First-principles data

We ran r2SCAN+rVV10 on W(110) on a LaScO$_3$(100) substrate (remark: this method failed a lab check: a work of adhesion's change between two substrates) and found that its interfacial cleavage energy is 2.05 J/m^2, its adhesion energy W$_{ad}$ (capped at twice the metal's surface energy) is 2.05 J/m^2 and its equilibrium wetting angle θ$_{eq}$ is 118 °.